CoPtSe₄ (C2/m), atomically thin sheet, 1L by r2SCAN+rVV10 -> N(E) within ~0.2 eV of EF 0.605 states/eV per atom
HfTiS4 (C2/m) by HSE06+D3 -> calculated minimum direct band gap 1.139 eV
CaPb (P4/mmm), (110) face, film thickness 20.1 Å by LDA -> calculated electronic band gap 0.00 eV
Hf₃Ge₂ (P4/mbm), Au incorporated on the Hf sublattice (AuHf) (6-fold site), 1 out of 18 by r2SCAN -> energy of substitution 2.65 eV